formula; symmetry; method; remark; magnetic moment per atom [μB per atom]
HfTl2TeO6; Fm-3m, #225; r2SCANh; -; 0.00
orthorhombic-I ZrO2; -; HSE06 hybrid DFT; -; 0.00
cobalt scandium fluoride (CoScF6); P21/c, #14; r2SCAN+U; -; 0.00
sodium lithium niobium oxide (NaLi2NbO4); I-42m, #121; r2SCAN meta-GGA; -; 0.00
TaBa2O3N; Cmme, #67; r2SCAN meta-GGA; -; 0.00
CuMnO5P; C2/c, #15; r2SCAN+U; -; 0.38
InSe; Pnnm; r2SCAN meta-GGA; -; 0.00
Fe3Ir2 intermetallic; P-3m1, #164; r2SCAN meta-GGA; -; 0.58
thallium lead telluride (Tl4PbTe3); I4/mcm, #140; r2SCAN meta-GGA; -; 0.00
antiperovskite TlSc3C; -; r2SCAN meta-GGA; -; 0.00
Li17Mn7O25Se; Cm, #8; r2SCAN+U; the magnetic order is undecided; 0.40
Ga3Co16Ti8Ge4C2; Fmmm, #69; r2SCAN meta-GGA; -; 0.45